Computed values

## Sc4InSnC2(11-20) surface [P-6m2, No. 187], t_film = 6.6 Å
vdW-DF3-opt2 results
remark: doubtful
density of states within about 0.2 eV of the Fermi energy: 0.426 states/eV per atom